DFT results

CeCuIr (Imma, no. 74), point defect Va(Cu)⁰
functional: DFT (r2SCAN)
change in total supercell magnetisation on introducing a vacancy: 0.06 Bohr magnetons

ferroelectric lithium tantalate (R3c, no. 161), point defect Va(O)⁰
functional: DFT (r2SCAN)
change in total supercell magnetisation on introducing a vacancy: 0.00 Bohr magnetons

SRO (Pnma, no. 62), point defect Va(O)⁰
functional: DFT (r2SCAN)
change in total supercell magnetisation on introducing a vacancy: 0.00 Bohr magnetons

corundum-type Mg4Nb2O9, point defect Va(O)⁰
functional: DFT (r2SCAN)
change in total supercell magnetisation on introducing a vacancy: 0.00 Bohr magnetons

K2SnSe3 (P-1), neutral Se vacancy
functional: r2SCAN+rVV10
change in total supercell magnetisation on introducing a vacancy: 0.00 Bohr magnetons

Al3Ge2PtY3 (P-62m, no. 189), point defect Va(Al)⁰
functional: DFT (r2SCAN)
change in total supercell magnetisation on introducing a vacancy: 0.00 Bohr magnetons

Fe2Pd5 (C2/c), neutral Fe vacancy
functional: DFT (r2SCAN)
change in total supercell magnetisation on introducing a vacancy: -2.93 Bohr magnetons

Ge3SiTi4 (P21/m, no. 11), point defect Va(Ti)⁰
functional: DFT (r2SCAN)
change in total supercell magnetisation on introducing a vacancy: 0.00 Bohr magnetons